monoclinic hafnium dioxide, oxygen-site phosphorus, on the O site with 4 Hf neighbours at a mean 2.20 Å, net spin 0 μB at charge +3 and 1 μB at charge +2, in a metastable form at charge +2
functional: HSE06
remark: it has rearranged away from the named sites; one charge is never the lowest (negative U); such energies were too low in their lab check
Eem^vert (e⁻ capture, initial q = +3): 0.22 eV
vertical photoionisation energy for electron release from charge state +2: 2.40 eV